Computed values

| compound | space group | system | functional | result |
|---|---|---|---|---|
| AlY$_{3}$S | R$\bar{3}$m | - | vdW-DF2 | calculated band gap 0.00 eV |
| Rh$_{6}$Ir$_{2}$CaSr$_{3}$ | R3m | - | DFT (PBEsol) | DOS within ~0.4 eV of E$_{F}$ 1.091 states/eV per atom; alloy formation enthalpy from the R$\bar{3}$m parent compounds Ca$_{2}$IrRh$_{3}$ and Sr$_{2}$IrRh$_{3}$ 2.773 meV/atom |
| Ce4N2Se3 | C2/c | (010) surface, 9.9 Å film | DFT (PBEsol) | E$_{surf}$ 0.85 J m⁻² |
| Zn$_{12}$SbAs$_{7}$O$_{24}$ | P1 | - | DFT (PBEsol) | total (electronic + ionic) dielectric constant 7.8 |
| CuNi$_{2}$Hf(100) slab | I4/mmm | slab thickness = 5.6 Å | PET-OMat-S (machine-learned potential) | E$_{surf}$ 2.02 J m⁻² |
| ZnBeTe$_{2}$(110) slab | I$\bar{4}$2d | slab thickness = 4.1 Å | r2SCAN meta-GGA | E$_{vac}$ − E$_{CBM}$ 2.78 eV |
| Ga$_{6}$Cu$_{6}$Y | C2/m | Si$_{\mathrm{Ga}}$ (site 3 of 3), substituted fraction x = 1/12 | DFT (PBEsol) | DOS within ~0.4 eV of E$_{F}$ 0.259 states/eV per atom |
| PdSiS3 | C2/m | - | TASK | conduction-band effective mass 0.69 m0 |